{"formula": "AuLi4", "sg": "I4/m", "xc": "LDA", "lowest ω_opt(Γ) (< 0 if imaginary) [cm-1]": 183.8}
{"formula": "MgZn5Se4Te2", "sg": "P31m", "xc": "SevenNet-l3i5 (machine-learned potential)", "lowest ω_opt(Γ) (< 0 if imaginary) [cm-1]": 45.27}
{"formula": "CaMnIrGe2", "sg": "I-4m2", "xc": "SevenNet-l3i5 (machine-learned potential)", "lowest ω_opt(Γ) (< 0 if imaginary) [cm-1]": 82.98}
{"formula": "Pd2Co3In3", "sg": "P-62m", "xc": "MACE-MPA-0 (machine-learned potential)", "lowest ω_opt(Γ) (< 0 if imaginary) [cm-1]": 46.14}
{"formula": "Ni3Pd", "sg": "I4/mmm", "xc": "PBEsol", "lowest ω_opt(Γ) (< 0 if imaginary) [cm-1]": 124.6}
{"formula": "CaCdC2O6", "sg": "R-3", "case": "in the CaMgC2O6 lattice", "xc": "r2SCAN", "lowest ω_opt(Γ) (< 0 if imaginary) [cm-1]": -43.65, "mean electronic dielectric constant ε_∞": 2.957, "directionally averaged long-wavelength refractive index": 1.720, "linear birefringence (e-ray index minus o-ray index)": -0.197}
{"formula": "Fe2Co2In", "sg": "R-3m", "xc": "LDA", "lowest ω_opt(Γ) (< 0 if imaginary) [cm-1]": 180.5}
{"formula": "YCuAlGa", "sg": "Cmc21", "xc": "PET-OMat-S (machine-learned potential)", "lowest ω_opt(Γ) (< 0 if imaginary) [cm-1]": 92.41}